DFT results

PBEsol run on Al₃In₃P₅Sb (Pm), substitutional iron on the aluminum site (site 3 of 3), substituted fraction x = 1/6 finished: substitution energy = 2.09 eV
r2SCAN run on Hf₄N₅Sc (C2/m), substitutional oxygen on the nitrogen site (site 1 of 3), substituted fraction x = 1/15 finished: substitution energy = -0.86 eV
r2SCAN run on Al₂Ga₈Zn (Cmmm), substitutional lead on the aluminum site, substituted fraction x = 1/6 (remark: doubtful: the cells may differ in a second way, such as a distortion that only some of them made, so their differences needn't come from the stated change) finished: substitution energy = -0.37 eV
r2SCAN run on Ca2Nb2O7 (Fd-3m), Y substituting for Ca, 1 in 8 finished: substitution energy = -1.21 eV
mBEEF run on Ca₃In₃Pt₂ (P31m), substitutional iridium on the platinum site, substituted fraction x = 1/6 (remark: doubtful: it includes the strain energy of another functional's geometry) finished: substitution energy = 1.50 eV
r²SCAN+rVV10 run on AuBiCs₂ (Cmcm), substitutional antimony on the bismuth site, substituted fraction x = 1/8 finished: substitution energy = -0.34 eV
MACE-MPA-0 (machine-learned potential) run on MgZn3S4 (I-42m), Sb substituting for S, 1 in 16 finished: substitution energy = 3.10 eV
r2SCAN run on LaPd₄Se₂ (P4₂/mnm), substitutional sulfur on the selenium site, substituted fraction x = 1/8 finished: substitution energy = -0.07 eV
LAK run on BaNi2Al9 (P6/mmm), Zn substituting for Ni, 1 in 4 (remark: doubtful: it includes the strain energy of another functional's geometry) finished: substitution energy = 2.93 eV
PBEsol run on Cu₂HfIn₂Ni₂Ti (P-4m2), substitutional tin on the indium site (site 1 of 2), substituted fraction x = 1/8 finished: substitution energy = -0.35 eV
PBEsol run on B₂Zr (P-3m1), substitutional molybdenum on the zirconium site, substituted fraction x = 1/18 finished: substitution energy = 2.39 eV
SG4 run on Ag3PO4 (R3c), As substituting for P, 1 in 8 (remark: doubtful: it includes the strain energy of another functional's geometry) finished: substitution energy = 3.77 eV
PBEsol run on O₁₂Y₄Zr₃ (P-1), substitutional tantalum on the zirconium site (site 2 of 2), substituted fraction x = 1/6 finished: substitution energy = 3.12 eV
HSE06 run on Rh2Al5 (P63/mmc), Cd substituting for Al (next to 6 Al and 6 Rh), 1 in 20 finished: substitution energy = 1.93 eV
LDA run on rock salt AsU, substitutional zinc on the arsenic site, substituted fraction x = 1/16 (remark: doubtful: it includes the strain energy of another functional's geometry) finished: substitution energy = 3.57 eV
HSE06 run on Au5Ag5Al2 (C2/m), Ni substituting for Al, 1 in 6 (remark: doubtful) finished: substitution energy = 1.12 eV
HSE06 run on CdHgZn2S4 (Pm), Al substituting for Cd, 1 in 4 (remark: doubtful: it includes the strain energy of another functional's geometry) finished: substitution energy = 0.07 eV
PET-OMat-S (machine-learned potential) run on Pd₆ScZr (P4/mmm), substitutional hafnium on the zirconium site, substituted fraction x = 1/4 finished: substitution energy = -0.20 eV
r2SCAN run on Ga₆InP₇ (P1), substitutional germanium on the gallium site (site 2 of 3), substituted fraction x = 1/12 (remark: doubtful) finished: substitution energy = 1.99 eV
HSE06 run on BiI₂O₂Y, substitutional selenium on the iodine site (next to 1 Bi, 4 I, 4 O and 4 Y) in a sheet, substituted fraction x = 1/8 (remark: doubtful: it includes the strain energy of another functional's geometry) finished: substitution energy = 1.80 eV
PET-OMAD-S (machine-learned potential) run on Pd5Sn7 (I4mm), As substituting for Sn (site 2 of 3), 1 in 21 finished: substitution energy = 0.40 eV
r2SCAN run on MgAl2O4 (Cmcm), Zn substituting for Mg, 1 in 6 finished: substitution energy = 3.01 eV
PBEsol run on AgCa₂In (Fm-3m), substitutional mercury on the silver site, substituted fraction x = 1/8 finished: substitution energy = -0.72 eV
HSE06 run on AsIn₇PSb₅ (P1), substitutional bismuth on the antimony site (site 4 of 5), substituted fraction x = 1/10 (remark: doubtful: it includes the strain energy of another functional's geometry) finished: substitution energy = 0.43 eV
r2SCAN run on Ga₄NP₃ (R3m), substitutional selenium on the phosphorus site (site 2 of 3), substituted fraction x = 1/12 finished: substitution energy = 0.15 eV
r2SCAN run on CdHgMg₂Se₄ (I-42m), substitutional bismuth on the selenium site, substituted fraction x = 1/16 (remark: doubtful) finished: substitution energy = 2.98 eV
LDA run on Y4InSnC2 (P-6m2), Pb substituting for In, 1 in 4 (remark: doubtful: it includes the strain energy of another functional's geometry) finished: substitution energy = -0.62 eV
r2SCAN run on Co₂RuSc₃Sn₃ (P-62m), substitutional indium on the tin site, substituted fraction x = 1/9 finished: substitution energy = 0.41 eV
MACE-MPA-0 (machine-learned potential) run on ZnGa2SiAs4 (I-42m), Ge substituting for Ga, 1 in 10 finished: substitution energy = 0.79 eV
r2SCAN run on InO₃Y (P6₃cm), substitutional titanium on the indium site, substituted fraction x = 1/6 finished: substitution energy = -3.20 eV
OFR2 run on Pt2CuZn (P4/mmm), Pd substituting for Cu, 1 in 8 (remark: doubtful: it includes the strain energy of another functional's geometry) finished: substitution energy = 0.44 eV
r²SCAN+SOC run on cubic Cu₃N, substitutional antimony on the copper site, substituted fraction x = 1/24 (remark: doubtful) finished: substitution energy = 1.58 eV